Simulation summary

[DFT-HSE06] Ti2TaC3 (P-3m1): lowest optical phonon at the zone centre (negative if imaginary) = 138.2 cm⁻¹
[DFT-HSE06] Y2SbTe (R-3m): lowest optical phonon at the zone centre (negative if imaginary) = 115.6 cm⁻¹